DFT results

| crystal | space group | system | method | remark | result |
|---|---|---|---|---|---|
| BeAg₂SiS₄ | I-4, tetragonal | - | DFT-PBEsol | - | directionally averaged hole effective mass (harmonic mean) 0.887 m_e; G_H 24.81 GPa; Young's modulus E in the Hill approximation 67.43 GPa; elastic stiffness c11 108.8 GPa; elastic stiffness c12 70.96 GPa; elastic stiffness c13 66.64 GPa |
| BaSr₃Te₂Br₄ | Pm, monoclinic | - | HSE06+D3(BJ) | - | directionally averaged hole effective mass (harmonic mean) 0.717 m_e; G_H 10.93 GPa; Young's modulus E in the Hill approximation 28.11 GPa; max. Γ phonon freq. (computed cell) 160.8 cm-1; ΔH_mix relative to Sr₂TeBr₂ (R-3m) and Ba₂TeBr₂ (R-3m) 3.376 meV atom⁻¹; ν_H 0.286 |
| Rb2CsTeH | P4/mmm | - | DFT (LDA) | - | directionally averaged hole effective mass (harmonic mean) 0.478 m_e |
| CaZrGe₂O₇ | C2, monoclinic | - | DFT (LDA) | - | directionally averaged hole effective mass (harmonic mean) 2.080 m_e |
| Li₅H₄F | C2/m, monoclinic | - | DFT-PBEsol | - | directionally averaged hole effective mass (harmonic mean) 0.768 m_e |
| lutetium niobate (LuNbO₄) | Cmcm, orthorhombic | - | DFT (r2SCAN) | doubtful | directionally averaged hole effective mass (harmonic mean) 2.150 m_e |
| Na₂TlBiI₃Br₃ | P1, triclinic | - | vdW-DF-C09 | - | directionally averaged hole effective mass (harmonic mean) 1.074 m_e |
| SrPbHf₂O₆ | Imm2, orthorhombic | - | SG4 | - | directionally averaged hole effective mass (harmonic mean) 1.767 m_e |
| BaIn₂SnO₆ | R3, rhombohedral | - | DFT-PBEsol | - | directionally averaged hole effective mass (harmonic mean) 2.423 m_e; G_H 51.20 GPa; Young's modulus E in the Hill approximation 136.0 GPa; elastic stiffness c11 225.7 GPa; elastic stiffness c12 111.1 GPa |
| Na₂In₃Br₄Cl | C2/m, monoclinic | - | DFT (r2SCAN) | doubtful | directionally averaged hole effective mass (harmonic mean) 0.964 m_e |
| AlB2P2Sb | P3m1 | - | DFT-PBEsol | doubtful: the gap is so narrow that the bands may be inverted | directionally averaged hole effective mass (harmonic mean) 0.286 m_e |
| ordered Ba₀.₂₅Ca₀.₇₅Se | P4/mmm, tetragonal | - | DFT-PBEsol | - | directionally averaged hole effective mass (harmonic mean) 0.391 m_e; G_H 29.14 GPa; Young's modulus E in the Hill approximation 72.55 GPa; elastic stiffness c11 83.05 GPa; elastic stiffness c12 41.38 GPa |
| SrSnHgO2Br2 | Cm | - | mTASK | doubtful | directionally averaged hole effective mass (harmonic mean) 1.666 m_e |
| TlHSe | I4mm | - | vdW-DF2 | doubtful | directionally averaged hole effective mass (harmonic mean) 0.514 m_e |
| YScAlN3 | P3m1 | -1% uniaxial strain along [0001] | LAK | - | directionally averaged hole effective mass (harmonic mean) 0.448 m_e; strain energy per atom 1.493 meV atom⁻¹; stress along the uniaxial loading direction (positive for tension) -4.084 GPa |
| Cd2HgZn3S6 | P3m1 | - | vdW-DF-C09 | - | directionally averaged hole effective mass (harmonic mean) 0.395 m_e |
| Sr2PdH4 | I4/mmm | - | DFT (r2SCAN) | - | directionally averaged hole effective mass (harmonic mean) 0.924 m_e |
| Ca₈N₂Sb₂TeSe | Amm2, orthorhombic | - | DFT-PBEsol | - | directionally averaged hole effective mass (harmonic mean) 0.257 m_e; G_H 33.58 GPa; Young's modulus E in the Hill approximation 82.62 GPa; ν_H 0.230; longitudinal sound speed in the polycrystalline material 4.996 km/s |
| Lu₂InGaN₄ | Amm2, orthorhombic | - | r2SCAN+D3(BJ)-ATM | - | directionally averaged hole effective mass (harmonic mean) 1.167 m_e |
| LiSrP | R-3m, rhombohedral | - | DFT-PBEsol | - | directionally averaged hole effective mass (harmonic mean) 0.704 m_e; G_H 15.64 GPa; Young's modulus E in the Hill approximation 41.17 GPa; elastic stiffness c11 67.66 GPa; elastic stiffness c12 18.92 GPa |
| H₂AlI₅ | P1, triclinic | - | DFT (LDA) | - | directionally averaged hole effective mass (harmonic mean) 0.720 m_e; G_H 7.30 GPa; Young's modulus E in the Hill approximation 17.91 GPa; ν_H 0.227 |
| RbVI₃ | P6₃/mmc, hexagonal | - | LDA+U | not the ground state; doubtful | directionally averaged hole effective mass (harmonic mean) 4.968 m_e |
| Mg₂HgZn₂Te₅ | R3m, rhombohedral | - | DFT (r2SCAN) | - | directionally averaged hole effective mass (harmonic mean) 0.273 m_e |
| Au2InGaO4 | Pnnm | - | DFT (r2SCAN) | doubtful: the gap is so narrow that the bands may be inverted | directionally averaged hole effective mass (harmonic mean) 0.617 m_e |